First-principles data

GGA-PBEsol predicts that the Sr5Sn2(001) surface [C2/c, #15] (t_film = 8.4 Å) has a specific surface energy of 0.61 J m⁻².
r²SCAN predicts that the point defect Ag_Ti (3-fold site) in ε-TiO (substituted fraction x = 1/18) has a density of states N(E) averaged over approximately E_F ± 0.4 eV of 0.264 states/eV per atom.
HSE gives the CsKCd2P2(11-20) surface [P-3m1, #164] (t_film = 4.4 Å) a calculated band-gap energy of 1.55 eV.
GGA-PBEsol predicts that the CoSn2(100) surface [I4/mcm, #140] (t_film = 12.6 Å) has a vacuum work function of 4.30 eV.
vdW-DF3-opt1 predicts that LaScHfPt2 [I-4m2, #119] has a density of states N(E) averaged over approximately E_F ± 0.4 eV of 0.823 states/eV per atom.
r2SCAN+D4 gives the CsRbLa2O4(11-20) surface [P-6m2, #187] (t_film = 9.3 Å) an E_vac − E_CBM of 0.59 eV.
HISS predicts that the point defect Pd_Mo in Mo2Ga2C [P6_3/mmc, #194] (substituted fraction x = 1/16) has a density of states N(E) averaged over approximately E_F ± 0.4 eV of 0.248 states/eV per atom.
GGA-PBEsol predicts that a neutral Nb-on-Ta antisite (site 1 of 2) in TiTa2NbC4 [R3m] (32-atom cell, from the pure elements) has a formation enthalpy of 0.09 eV.
SevenNet-l3i5 (machine-learned potential) gives the neutral point defect V_Cs in Cs2Li2ZrSe4 [C222, #21] (relative to the pure elements, supercell of 36 atoms) a formation enthalpy of 2.44 eV.
HSE gives LiSeAsS [Cm] (remark: doubtful: it includes the strain energy of another functional's geometry) a formation enthalpy of -0.64 eV/atom.
LDA gives the point defect Se_Sc in wolframite-type ScTaO4 (substituted fraction x = 1/4) a total spin magnetic moment of the cell of 1 μB and a maximum site-projected spin moment of 0.426 μB.
r²SCAN gives the Pd6CuZn2(100) surface [Fmmm, #69] (t_film = 8.0 Å) (remark: doubtful) a density of states N(E) averaged over approximately E_F ± 0.2 eV of 0.539 states/eV per atom.